At the r²SCAN, with independent particles level, Al3Tc3Hf2Sc4 (P-3m1) (gap: HSE06) shows a thickness for an optical density of 3 at 193 nm of 49 nm, a film's refractive index n at 193 nm of 1.22 and a film's extinction coefficient k at 193 nm of 2.27.